With PBEsol, we obtain for the (10-10) surface of MnCoGe in P-62m (21.0 Å film) an electron work function of 4.42 eV.
With HSE06, we obtain for the P<sub>Si</sub> defect (site 4 of 5) in Sn<sub>7</sub>Si<sub>5</sub> in No. 6 (1 out of 10) a theoretical HOMO-LUMO gap of 0.000 eV.
Calculations on Ag<sub>3</sub>Al<sub>7</sub> in No. 12 with r2SCAN yield a minimum atomic pair distance r<sub>min</sub> of 2.787 angstrom.
Calculations on a neutral Al vacancy in Y3AuAl3Si2 in P31m (54-atom cell, from the pure elements) with HSE06 (remark: doubtful: it includes the strain energy of another functional's geometry) yield a formation enthalpy of 0.74 eV.
Calculations on the Cu<sub>Zn</sub> defect in RbNaZnS<sub>2</sub> in No. 15 (1 out of 6) with LDA yield a theoretical widest band gap in the vicinity of the Fermi level of 1.346 eV and a theoretical HOMO-LUMO gap of 0.199 eV.
Calculations on V4WRu in Cmmm with PBEsol yield an E<sub>f</sub> of -0.23 eV per atom.
Calculations on Sc3AlN4 in P-43m with PET-OMat-S (machine-learned potential) yield a bulk modulus B<sub>0</sub> of 147 GPa.
With r2SCAN, we obtain for the In<sub>V</sub> defect in V<sub>2</sub>PdAuS<sub>4</sub> in No. 164 (1 out of 8) (remark: doubtful) a cell length a of 3.297 angstrom, a unit-cell parameter c of 14.98 angstrom, an average distance from the dopant site to its 6 nearest neighbors of 2.525 angstrom and a volumetric strain based on volume per atom of 7.565 %.
Calculations on the neutral Zr<sub>i</sub> defect in Zr<sub>2</sub>TiGeO<sub>8</sub> in No. 82 (24-atom simulation cell) with PBEsol yield a cell spin magnetic moment of 0.000 μ_B.
With MACE-MPA-0 (machine-learned potential), we obtain for the Ga<sub>Al</sub> defect (6-fold site) in CaY<sub>2</sub>Cu<sub>2</sub>Al<sub>7</sub> in No. 166 (1 out of 28) a ΔE<sub>sub</sub> of -0.05 eV.
With PBEsol, we obtain for Cs<sub>2</sub>HfCl<sub>4</sub>Br<sub>2</sub> in No. 12 a Debye temperature from elastic constants of 114.6 K.
With r2SCAN, we obtain for Fe<sub>2</sub>Pt<sub>3</sub>Ni in No. 123 a net spin moment of 1.40 Bohr magnetons per atom.
With r2SCAN, we obtain for marcasite-type RuP2 in Pnnm an E<sub>f</sub> of -0.69 eV per atom.
Calculations on a (100) film of BaPdSn3 (about 10 Å thick) with LDA (remark: doubtful) yield a DOS within ~0.2 eV of E<sub>F</sub> of 0.459 states/eV per atom.
Calculations on the neutral Va<sub>Al</sub> defect (site 5 of 5) in In<sub>2</sub>Al<sub>5</sub>P<sub>5</sub>As<sub>2</sub> in No. 160 (42-atom simulation cell) with r2SCAN yield an average nearest-neighbor outward relaxation at the defect site of 0.086 angstrom and a maximum host-atom displacement of 0.112 angstrom.
With HSE06, we obtain for the neutral Va<sub>Te</sub> defect (site 1 of 2) in Y<sub>6</sub>SbTe<sub>3</sub>S<sub>2</sub> in No. 12 (36-atom simulation cell) a DOS within ~0.4 eV of E<sub>F</sub> of 0.375 states/eV per atom.
Calculations on a Mg<sub>5</sub>Au<sub>3</sub>(101) slab in No. 140 (11.9 Å thick) with HSE06 yield a theoretical energy gap of 0.00 eV.
With PBEsol, we obtain for the neutral Va<sub>La</sub> defect in Ba<sub>2</sub>La<sub>2</sub>CoTe<sub>2</sub>O<sub>12</sub> in No. 148 (38-atom simulation cell) a theoretical HOMO-LUMO gap of 0.000 eV.
With HSE06, we obtain for Ge7S3SeTe3 in P1 a theoretical widest band gap in the vicinity of the Fermi level of 0.235 eV and a theoretical HOMO-LUMO gap of 0.235 eV.
Calculations on a (110)-cut slab of Ti<sub>2</sub>NbSb (thickness ≈ 10 Å, indices referred to the ordered cell, Bi substituted for the outermost Sb) with PBEsol yield a mean NN distance of 2.738 angstrom, a separation of the outermost nuclei along the surface normal of 8.373 angstrom and a substituent–host nearest-neighbor distance in the film of 2.983 angstrom.
Calculations on a Ti<sub>3</sub>InN(010) slab in No. 12 (6.2 Å thick) with HSE06 yield a theoretical energy gap of 0.00 eV.
Calculations on Mo<sub>3</sub>AsP<sub>2</sub> in No. 155 with RPA@r²SCAN yield a mixing energy relative to MoP and MoAs in the P-6m2 structure of 22.85 meV/atom.
Calculations on a LaYBi<sub>2</sub>(11-20) slab in No. 166 (9.1 Å thick) with r2SCAN yield a γ<sub>surf</sub> of 0.95 J/m2.
Calculations on an AuSn<sub>2</sub>(001) slab in No. 15 (8.6 Å thick) with vdW-DF2 yield a DOS within ~0.2 eV of E<sub>F</sub> of 0.507 states/eV per atom.
With rMS-RPBEl, we obtain for the neutral Ga<sub>Ir</sub> defect (site 1 of 3) in ordered IrGa<sub>0.2</sub>Al<sub>0.8</sub> in No. 123 (40-atom simulation cell) a DOS within ~0.4 eV of E<sub>F</sub> of 0.375 states/eV per atom.
With SevenNet-0 (machine-learned potential), we obtain for TiNb<sub>2</sub>Co<sub>8</sub>Al in No. 42 a Voigt–Reuss–Hill shear modulus of 53.62 GPa, a Young's modulus (Voigt–Reuss–Hill average) of 147.0 GPa, a highest zone-center phonon frequency of the computed cell of 319.9 cm⁻¹, a mixing energy relative to Ti<sub>3</sub>Co<sub>8</sub>Al and Nb<sub>3</sub>Co<sub>8</sub>Al in the Pmmm structure of 3.875 meV/atom, a Hill-averaged Poisson ratio of 0.371 and a longitudinal acoustic velocity (polycrystalline average) of 5.638 km/s.
Calculations on the Rh<sub>Nb</sub> defect in CuAu-type NbIr (doped with 6.25% rhodium) with OFR2 yield a DOS within ~0.4 eV of E<sub>F</sub> of 0.753 states/eV per atom.
With r²SCAN+rVV10, we obtain for a sheet of GeO in Pmn21 (1 layer) an E<sub>f</sub> of -1.14 eV per atom.
With r2SCAN, we obtain for PbTiO3 in C2/c a theoretical widest band gap in the vicinity of the Fermi level of 3.121 eV and a theoretical HOMO-LUMO gap of 3.121 eV.
With r2SCAN, we obtain for the neutral P<sub>Ga</sub> defect (next to 3 As and 1 P) in Ga<sub>3</sub>PAsSb in No. 156 (36-atom simulation cell) an average nearest-neighbor outward relaxation at the defect site of 0.037 angstrom and a maximum host-atom displacement of 0.105 angstrom.
Calculations on an In<sub>4</sub>AlN<sub>3</sub>P<sub>2</sub>(11-20) slab in No. 160 (5.5 Å thick) with r2SCAN yield a VBM depth below vacuum of 5.02 eV.
With HSE06, we obtain for CsKAgSb in P21/m a cell length a of 6.592 angstrom, a lattice parameter b of 6.495 angstrom and a unit-cell parameter c of 7.542 angstrom.